Calculated properties

Task: estimate the r²SCAN result for a complex of a vanadium-on-Si substitution and a Si-on-C antisite defect in 4H-SiC in P63mc (4H polytype, charge +2, Cs symmetry, local vibrational mode: the highest of 5, mainly a stretch of C-Si) (remark: may lie within the host's longitudinal optical band).
Answer: harmonic vibrational frequency shift on substituting ³⁰Si for the defect's ²⁸Si -7.5 1/cm and isotopic shift Δω in the harmonic approximation (¹³C relative to ¹²C at a site 1.77 Å from the Si of the defect) -21.5 1/cm

Q: What does r²SCAN give for N_Si-C_Si in diamond cubic Si (charge -1, C3v symmetry, local vibrational mode: the 2nd highest of 2, 2-fold degenerate)?
A: The change in harmonic vibrational frequency on ¹⁵N labelling of the ¹⁴N atom of the defect is -18.0 1/cm.